Simulation summary

r2SCAN+rVV10 run on C18H8N4Se2Te2 in P-1 finished: interband ε2 at 3 eV = 1.2, interband ε2 at 5 eV = 3.0
r2SCAN+rVV10 run on BiInCl4 in #15 finished: average electron effective mass = 1.00 m₀
r2SCAN+rVV10 run on CsEuAg2Te4 in P4mm finished: average volume per atom = 31.1 Å³ per atom
r2SCAN meta-GGA run on Nb2Co in #140 finished: interband ε2 at 3 eV = 23, interband ε2 at 5 eV = 13
r2SCAN meta-GGA run on BaNi5Si2 in #71 finished: (ρλ)_max (worst transport axis) = 18.5 ×10⁻¹⁶ Ω m²
r2SCAN meta-GGA run on CoRhZnAl in F-43m finished: shear modulus of elasticity = 92.9 GPa, tensile modulus = 236 GPa, Poisson's coefficient ν = 0.27, ρ_calc = 8.36 g/cm^3, bulk modulus of elasticity = 169 GPa, universal anisotropy = 0.56
r2SCAN+rVV10 run on wurtzite MgTe in P63mc finished: band gap pressure coefficient = 128 meV/GPa, calculated band gap volume deformation potential = -4.94 eV, calculated derivative of the smallest direct gap with respect to ln V = -4.94 eV, bulk modulus of elasticity = 38.5 GPa
r2SCAN meta-GGA run on Ba2Ag4Zn3Al in #115 finished: shear modulus of elasticity = 10.7 GPa, tensile modulus = 30.0 GPa, Poisson's coefficient ν = 0.40, ρ_calc = 6.61 g/cm^3, bulk modulus of elasticity = 52.0 GPa, universal anisotropy = 8.5
r2SCAN meta-GGA run on CaPt4In6 in #187 finished: spectral width of the hyperbolic regime = 0.00 eV, mean ε2 over 800–2500 nm (interband only, no Drude term) = 50
HSE06 hybrid DFT run on MgHg2Se2S in #36 finished: calculated electronic band gap = 1.28 eV
r2SCAN+U run on NaInPu2Cl8 in #10 finished: average volume per atom = 31.7 Å³ per atom
r2SCAN + spin-orbit coupling run on Co3Ni2Pd2 in #12 finished: spin magnetization μ₀M = 1.10 T
HSE06 hybrid DFT run on Cr5Se6S2 in P-3m1 finished: calculated electronic band gap = 0.00 eV
r2SCAN meta-GGA run on La5Ag2Sb in #140 finished: D(EF) with spin-orbit interaction = 1.01 per eV per atom
r2SCAN meta-GGA run on ZrTi2N4 in #63 finished: CIE L* = 67, CIELAB a* = -1, b* value = -7, CIE 1976 a,b chroma = 7
r2SCAN meta-GGA run on Ba2Au3SnGe4 in #115 finished: D(EF) with spin-orbit interaction = 0.32 per eV per atom
r2SCAN meta-GGA run on Mn6FeCo5 in Immm finished: manganese 3d density of states at the Fermi energy per eV per manganese atom = 0.41, iron 3d density of states at the Fermi energy per eV per iron atom = 1.26, cobalt 3d density of states at the Fermi energy per eV per cobalt atom = 0.44
r2SCAN meta-GGA run on KLa2TaO6 in C2/m finished: average electron effective mass = 2.50 m₀
r2SCAN meta-GGA run on Ta2Co3Ni2 in C2/m finished: tantalum 5d density of states at the Fermi energy per eV per tantalum atom = 0.43, cobalt 3d density of states at the Fermi energy per eV per cobalt atom = 0.69, nickel 3d density of states at the Fermi energy per eV per nickel atom = 0.41
r2SCAN+rVV10 shifted to the HSE06 gap run on C28H46Mn in #2 finished: direct absorption onset at α = 1 μm⁻¹ = 5.22 eV, calculated E_onset − Eg = 1.92 eV, direct absorption onset at α = 10 μm⁻¹ = 5.29 eV, direct optical absorption coefficient α at λ = 589 nm = 0.00 per μm, ideal solar cell efficiency η (thickness L = 0.5 μm, direct absorption) = 0.0 %
r2SCAN meta-GGA run on Sc3NiAl2 in #123 finished: Re(ε) at 633 nm = 2.4, optical dielectric constant (imaginary part, 633 nm) = 20
r2SCAN+rVV10 run on Tl6ReCl12 in #148 finished: calculated VBM-to-CBM gap of the insulating spin channel = 1.21 eV
r2SCAN meta-GGA run on Y2BiWO8 in #65 finished: unscreened free-carrier plasma energy ħω_p = 2.46 eV, minimum principal-axis bare plasma energy ħω_p,min = 0.17 eV, position of the lowest plasmon resonance = 1.36 eV, threshold photon energy ħω_ib for interband absorption = 1.64 eV, width Δ(ħω) of the transparency band above the plasmon = 0.28 eV, solar absorptance of an opaque sample = 77 %
r2SCAN+rVV10 run on KEu4S5 in #12 finished: saturation magnetization = 1.22 T, P(EF) = 100 %
r2SCAN meta-GGA run on BiPaO4 in #141 finished: average volume of bismuth atoms by Bader partitioning = 16.2 Å3, average volume of protactinium atoms by Bader partitioning = 15.3 Å3, average volume of oxygen atoms by Bader partitioning = 12.6 Å3
HSE06 hybrid DFT run on BaTiTeO6 in #163 finished: calculated electronic band gap = 4.27 eV
r2SCAN meta-GGA run on Ni6GaAl5 in #65 finished: calculated electronic band gap = 0.00 eV
r2SCAN+rVV10 run on LiTlPu2Te4 in #8 finished: average volume of lithium atoms by Bader partitioning = 3.7 Å3, average volume of thallium atoms by Bader partitioning = 32.5 Å3, average volume of plutonium atoms by Bader partitioning = 23.5 Å3, average volume of tellurium atoms by Bader partitioning = 45.3 Å3
r2SCAN+rVV10 run on C9H15NO2 in #1 finished: band gap pressure coefficient = -69.9 meV/GPa, calculated band gap volume deformation potential = 0.81 eV, calculated derivative of the smallest direct gap with respect to ln V = 0.78 eV, bulk modulus of elasticity = 11.5 GPa
r2SCAN meta-GGA run on Ag7Te2Se2 in #8 finished: silver 4d density of states at the Fermi energy per eV per silver atom = 0.16, tellurium 5s density of states at the Fermi energy per eV per tellurium atom = 0.008, tellurium 5p density of states at the Fermi energy per eV per tellurium atom = 1.10, selenium 4p density of states at the Fermi energy per eV per selenium atom = 0.62
r2SCAN meta-GGA run on KTlSeO4 in Cmcm finished: shortest Se–O distance = 1.64 Å, shortest K–O distance = 2.73 Å, shortest Tl–O distance = 2.82 Å
r2SCAN shifted to the HSE06 gap run on Na2RhF8 in #12 finished: refractive index at 589 nm for light polarized at 4° to b = 1.69, n (λ = 589 nm, E at 21° to a) = 1.80, principal refractive index at 589 nm (axis inclined 44° to c) = 1.90